DFT results

At the PBE level, a neutral scandium monovacancy (5-fold site) in Sc₂ZnO₄ (R3m) (supercell size: 28 atoms) shows a net spin magnetic moment per cell of 3.002 Bohr magnetons and a largest local spin magnetic moment μ_spin of 0.340 Bohr magnetons.

At the PBEsol+D3(BJ) level, a neutral antimony monovacancy in pyrochlore Cd₂Sb₂O₇ (supercell size: 44 atoms) shows a net spin magnetic moment per cell of 5 Bohr magnetons and a largest local spin magnetic moment μ_spin of 0.882 Bohr magnetons.

According to optB88-vdW, a nitrogen-on-oxygen substitution (next to 2 Ta) in K₂TaSbO₆ (P4/mmm) (16.7% N doping) has a net spin magnetic moment per cell of 1.018 Bohr magnetons and a largest local spin magnetic moment μ_spin of 0.791 Bohr magnetons.

According to PBE+D3(BJ), a nitrogen-on-oxygen substitution (site 3 of 4) in Mg₆ZnO₇ (R3̄m) (14.3% N doping) (remark: doubtful: the moment doesn't fit the electron count, so bands are partly filled on this k-mesh) has a net spin magnetic moment per cell of 0.815 Bohr magnetons and a largest local spin magnetic moment μ_spin of 0.682 Bohr magnetons.